| Crystal | System | Functional | Remark | ΔBE(Ta 4f7/2) vs. the substrate peak [eV] |
|---|---|---|---|---|
| adsorbate-free cubic-phase TaN(100) with structural distortion | surface Ta atom (bonded to 5 N, and to N of the adsorbate; 0.6 Å below the adsorbate-free surface's top heavy atom) beside intact adsorbed NMe3, areal coverage of 0.65 per square nanometer | PBEsol ΔSCF on r²SCAN+rVV10 geometries | its lab check passed, but had no case like this; the thin slab distorts; the surface is metastable, as it has a lower form; the slab is probably too thin, so it may be 0.4 eV off | -0.13 |
| amorphous Ta2O5 with 4.7 OH per nm² | surface Ta atom (bonded to 5 O, and to Cl of the adsorbate; 1.9 Å below the adsorbate-free surface's top heavy atom) beside reacted SiH2Cl2 (split into ClH2Si (on O) and Cl (on Ta)), coverage 0.79 per nm² | PBEsol ΔSCF on r²SCAN+rVV10 geometries | its lab check passed, but had no case like this; one small patch, and a learned potential made the glass; the surface is metastable, as it has a lower form; other products may be lower; less sure for a transition metal in a compound | -0.16 |